Calculations on a sheet of W3Te2Se4 with GGA-PBEsol yield a mean in-plane Young's modulus of the sheet of 113.3 N/m.
With GGA-PBEsol, we obtain for a free-standing 2D crystal of Al5InTeSe3S2 a mean in-plane Young's modulus of the sheet of 66.10 N/m.
With PET-OMat-S (machine-learned potential), we obtain for a free-standing 2D crystal of hafnium tantalum selenide (HfTaSe4) a mean in-plane Young's modulus of the sheet of 72.39 N/m.
Calculations on a free-standing 2D crystal of GaSe (gallium(II) selenide) with r²SCAN yield a mean in-plane Young's modulus of the sheet of 77.39 N/m.
With GGA-PBE, we obtain for a free-standing 2D crystal of Ga2SeS a mean in-plane Young's modulus of the sheet of 70.97 N/m.
With GGA-PBE, we obtain for a free-standing 2D crystal of HfSSe a mean in-plane Young's modulus of the sheet of 71.80 N/m.
With PET-OMAD-S (machine-learned potential), we obtain for a free-standing 2D crystal of AlBN2 a mean in-plane Young's modulus of the sheet of 143.7 N/m.
With PET-OMAD-S (machine-learned potential), we obtain for a free-standing 2D crystal of cadmium lead bromide (Cd2PbBr6) a mean in-plane Young's modulus of the sheet of 19.70 N/m.
Calculations on a free-standing 2D crystal of aluminum gallium selenide (AlGa5Se6) with PET-MAD-S 1.6 (machine-learned potential) yield a mean in-plane Young's modulus of the sheet of 73.41 N/m.
With GGA-PBE, we obtain for a free-standing 2D crystal of SnGeC2 a mean in-plane Young's modulus of the sheet of 116.1 N/m.
With GGA-PBEsol, we obtain for a free-standing 2D crystal of hafnium zirconium selenide (Hf2ZrSe6) a mean in-plane Young's modulus of the sheet of 67.69 N/m.